Calculated properties

TlAuS₂ in P4bm
functional: r2SCAN+rVV10
volume: 24 Å³ per atom

CaB₂C₂ in P4/mbm
functional: DFT (r2SCAN)
E_f: -0.4 eV atom⁻¹

Rb₄ZnBi₂ in C222₁
functional: hybrid DFT (HSE06)
calculated direct band gap: 1.00 eV

half-Heusler TaCoSn in F-43m
functional: DFT (r2SCAN)
volume: 17 Å³ per atom

Li₂Hf₂As₃ in R-3m
functional: DFT (r2SCAN)
volume: 19 Å³ per atom

ZrO₂ (zirconia) in P-3m1
functional: HSE06+D3
calculated bandgap: 5.5 eV
experiment: ZrO2 (phase not stated): band gap 5.8 eV (gate oxide)

BOF (boron oxyfluoride) in P6₃
functional: DFT (r2SCAN)
magnetic moment per atom: 0.0 μ_B/atom

CeRhPt in Imma
functional: DFT (r2SCAN)
E_f: -1.0 eV atom⁻¹

NaZnN in Cmme
functional: DFT (r2SCAN)
calculated direct band gap: 1.53 eV

Cr₂VO₆ in P4₂/mnm
functional: DFT (r2SCAN)
maximum local moment m_max: 2.01 μ_B
net magnetization: 0.68 T
spin polarization ratio at the Fermi energy (absolute value): 100 %
lowest energy among non-FM spin configurations, referenced to FM: 20 meV per magnetic atom

SrMgAl in Imm2
functional: DFT (r2SCAN)
mass density: 2.68 g/cm³
E_coh: 2.52 eV atom⁻¹
total density of states (TDOS) at EF: 0.50 per eV per atom

Cs₃NiO₂(O₂)₂ in C2/c
functional: r2SCAN+U
remark: the magnetic order is undecided
maximum local moment m_max: 0.77 μ_B
net magnetization: 0.15 T

NaLuHf₂O₄F₄ in I-42m
functional: DFT (r2SCAN)
mass density: 8.21 g/cm³
energy relative to competing phases: 133 meV atom⁻¹
E_coh: 6.50 eV atom⁻¹

Al₂SiO₅ in C2/c
functional: DFT (r2SCAN)
bulk elastic modulus: 256 GPa
experiment: Al2SiO5 (sillimanite, Pnma): bulk modulus 166.4 GPa (single crystal, Reuss average of single-crystal stiffnesses, Brillouin scattering)

Mn2NiSi6 in Cmmm, no spin
functional: DFT-PBE
modulus of rigidity (G): 109 GPa
E: 268 GPa

CaMg(CO₃)₂ (calcium magnesium carbonate) in R-3c
functional: DFT (r2SCAN)
mass density: 2.86 g/cm³
energy relative to competing phases: 8 meV atom⁻¹
E_coh: 5.93 eV atom⁻¹
experiment: CaMg(CO3)2 (dolomite, R-3): density 2.85 g/cm³ (specific gravity)

Tl2CrTiCl6 in C2/m
functional: DFT (r2SCAN)
maximum local moment m_max: 3.52 μ_B
net magnetization: 0.27 T

ordered Sn₀.₁₂₅Si₀.₈₇₅ in I-42m
functional: DFT-PBE
mass density: 2.97 g/cm³
E_coh: 4.32 eV atom⁻¹

Fr₄MnO₄F in P2₁/m
functional: r2SCAN+U
maximum local moment m_max: 1.54 μ_B
net magnetization: 0.00 T
lowest energy among non-FM spin configurations, referenced to FM: -1 meV per magnetic atom

La₂SbS₅Br in Pnma
functional: HSE06 under pressure (with r2SCAN's cells and pressures)
HSE06 volume deformation potential of the minimum direct band gap: -1.76 eV

CsPdF₃ in Pm-3m
functional: DFT-PBE
volume: 17 Å³ per atom

CsTlF₃ in Fm-3m
functional: hybrid DFT (HSE06)
calculated bandgap: 3.2 eV

ScWO₄ in C2/m
functional: DD-r2SCANH with spin-orbit coupling
DD-r2SCANH minimum direct gap minus fundamental gap: 0.13 eV

La₂LuAlO₆ in C2/m
functional: hybrid DFT (HSE06)
calculated bandgap: 5.4 eV

VSiC₂ in R-3m
functional: DFT (r2SCAN)
bulk elastic modulus: 273 GPa

LaRhGe in P2₁3
functional: DFT (r2SCAN)
mass density: 7.66 g/cm³
energy relative to competing phases: 24 meV atom⁻¹
E_coh: 5.38 eV atom⁻¹
total density of states (TDOS) at EF: 0.29 per eV per atom

KNbWO₆ in Imma
functional: DFT (r2SCAN)
mass density: 4.93 g/cm³
energy relative to competing phases: 22 meV atom⁻¹
E_coh: 6.17 eV atom⁻¹

Ti₅Sb₃Se in P6₃/mcm
functional: DFT (r2SCAN)
volume: 18 Å³ per atom

CeNiAs2 in P4/nmm
functional: DFT (r2SCAN)
mass density: 7.49 g/cm³
energy relative to competing phases: 45 meV atom⁻¹
E_coh: 4.57 eV atom⁻¹
total density of states (TDOS) at EF: 1.12 per eV per atom

AlHF₂ in Ima2
functional: DFT (r2SCAN)
magnetic moment per atom: 0.0 μ_B/atom

LiMgPdBi in F-43m
functional: DFT (r2SCAN)
magnetic moment per atom: 0.0 μ_B/atom

CsFeO₂ in I-42d
functional: r2SCAN linear response, Monte Carlo
Néel temperature from linear-response theory: 1057 K